Computed values

Q: What does SCAN+rVV10 give for Al1 As1 B3 P3 (space group Pmm2, No. 25)?
A: The formation energy is -0.29 eV/atom.

Q: What does GGA-PBEsol give for ordered RhAl0.5In0.5O4 (space group P-1, No. 2)?
A: The formation energy is -1.38 eV/atom.

Task: estimate the GGA-PBEsol result for Ba1 Nb1 O6 Sr1 Y1 (space group I-4, No. 82).
Answer: formation energy -3.18 eV/atom

Q: What does LDA give for WCr2PtC (space group P4/mmm) (remark: doubtful: it includes the strain energy of another functional's geometry)?
A: The formation energy is -0.01 eV/atom.